Computed values

r2SCAN gives Be2Mg2Se3Te (space group No. 160) (uniaxially strained by +2% along [1-100], zero transverse strain) an energy relative to the unstrained cell of 2.346 meV/atom and a uniaxial stress, positive in tension of 1.563 GPa. PBEsol predicts that InAl2NAs2 (space group No. 156) ((0001)-plane biaxial strain: +3%) has an energy relative to the unstrained cell of 17.82 meV/atom and a mean in-plane stress, positive in tension of 4.620 GPa.